{"formula": "glassy In2O3", "case": "In atom (bonded to 6 O; to 5 O without the defect; 2.83 Å from the defect) at interstitial H (charge -1; as a hydroxyl; nearest metals In at 2.5 Å, In at 2.6 Å, In at 2.8 Å, In at 2.8 Å and In at 3.0 Å)", "xc": "DFT (r2SCAN)", "remark": "not checked against measurements; a learned potential made the glass; it may ionize in a larger cell; metals trap two of the electrons, and in HSE06 such forms are almost never as stable as charge +1; includes a lasting rearrangement of the glass; without the cell's charged background, about 0.2 eV higher per unit of positive charge; with the core hole its sign may differ", "In 1s binding energy shift without final-state effects, relative to the In average in the defect-free film [eV]": 0.08, "ΔEB(In 1s, initial state) with respect to the same site in the defect-free cell [eV]": 0.13}
{"formula": "aqueous-phase Hf–O bond breaking by HF in the Hf(OH)3-OZr(OH)3 cluster modelling doped or mixed-composition HfO2", "case": "3 extra explicit H2O, [etchant] = 1 M, incoming ligand coordinates to the metal first", "xc": "ωB97M-V/SMD//B3LYP-D4", "remark": "this method missed its lab check; the metal has fewer neighbors than in many solids, so may react far more easily than its film; the metal may hold too few waters; ωB97M-V's barriers on metals are below measured ones; forms with a further bridge, which can be much lower, were left out", "Gibbs energy of activation at 25 °C taken as the largest increase from the reactants or any preceding minimum [kJ/mol]": 53.0, "per-bond log10 TST rate (rate in s⁻¹) for 1 M etchant at T = 25 °C": 3.5}